DFT results

When the reaction [C4H9S]* + Ru(tmm)(CO)3 → [C4H9S]Ru(tmm)(CO)2* + CO (Ru(tmm)(CO)3 = tricarbonyl(trimethylenemethane)ruthenium) at a full inhibitor layer of butanethiol (bound by BuSH + F* → C4H9S* + HF; 4.2 per nm²) on fluorine-functionalized amorphous HfO2 at a coverage of 6.7 F/nm² (1.19 nm² supercell) is calculated with HSE06-D3(BJ)//r2SCAN+rVV10 (remark: not checked against measurements; one patch of a glass that a learned potential made; the slab has a lower form), the reaction energy (from the separated reactants to the adsorbed products) is 1.22 eV and the reaction energy (from the separated reactants to the separated products) is 1.40 eV.